When substitutional Ga on the Mo site (Ga_Mo) in 3R-MoS2 is calculated with HSE, the distance from the Ga atom to its nearest neighbour, S (charge -3) is 2.41 Å and the displacement of the Ga atom from the lattice site (charge -3) is 0.01 Å.

When interstitial Au in 3C-SiC [F-43m] (in the lowest form on its migration path) is calculated with GGA-PBEsol (remark: not checked against measurements), the relaxation volume (charge +1, Fermi level at the valence band top) is 17.3 Å³ and the relaxation volume (charge +1, Fermi level at the conduction band bottom) is 16.6 Å³.

When a surface O atom (bonded to Hf, and to Hf of the adsorbate; accepting an H bond from O; level with the adsorbate-free surface's top heavy atom) beside the adsorbed product of the step O-Hf(NEt2)3* + H2O → O-Hf(NEt2)2(OH)* + HNEt2 (earlier: Hf(NEt2)4 binds at O-H and loses NEt2 as HNEt2) on hydroxylated monoclinic HfO2(-111), with 2.3 terminal OH and 2.3 bridging OH per nm² (coverage 0.76 per nm²) is calculated with r2SCAN ΔSCF on r2SCAN+rVV10 geometries (remark: its lab check passed, but had no case like this; the product may have lower forms), the core-level O 1s binding energy (from the vacuum level of the adsorbate-free surface, calibrated to one measured line) is 534.95 eV, the core-level O 1s binding-energy shift (relative to the substrate's own line) is -0.25 eV, the initial-state part of the O 1s shift (relative to the substrate's own line) is -0.28 eV and the final-state (screening) part of the O 1s shift (relative to the substrate's own line) is 0.03 eV.

When SiCl2F_ad → SiClF_ad + Cl_ad on IrSi (011) (Si-terminated, axes b < a < c) is calculated with optB88-vdW//rev-vdW-DF2 (remark: the same calculation in rev-vdW-DF2 missed its lab check), the activation barrier from the adsorbed reactant is 0.02 eV.

We ran B3LYP-D4/C-PCM on the second intermediate in the aqueous cleavage of the P-O bond of PO(OH)2-OSi(OH)3 (a cluster model of phosphosilicate glass) by water (3 further explicit waters, in pure water, associative path; at this point: adduct) and found that its P-O distance (bond to the leaving group) is 1.702 Å.

When Si3Ge (P-4m2) doped with boron to 2.5×10²⁰ cm⁻³ (2.08% of the germanium sites) (ordered alloy host at its undoped r2SCAN lattice constants, with a periodic neutral impurity array) is calculated with r²SCAN (remark: not checked against measurements), the mean linear lattice strain if the cell were freed is -0.177 %, the lattice strain along c if the cell were freed is -0.154 %, the lattice strain perpendicular to c if the cell were freed is -0.189 %, the linear lattice strain per dopant density is -7.05 Å³ and the calculated change in the band gap from the dopants' lattice strain alone is -0.014 eV.

We ran HISS on interstitial Hf in diamond cubic Si [Fd-3m] (net spin 2 μB at charge +2 and 3 μB at charge +1) (remark: the spin is unsure; from an extrapolated curve; such barriers missed their lab check, and real ones can be far lower) and found that its classical capture barrier from the configuration-coordinate curves (hole capture at charge +1) is 0.66 eV.

When the gas-phase silylation Ti(CH3)Cl3 + Si2H6 → Ti(SiH3)Cl3 + SiH3CH3 is calculated with ωB97X-D3(BJ), the activation entropy at 298 K and 1 bar (from separated reactants, singlet path) is -187.9 J/(mol K) and the zero-point contribution to the activation enthalpy (from separated reactants, singlet path) is 13.2 kJ/mol.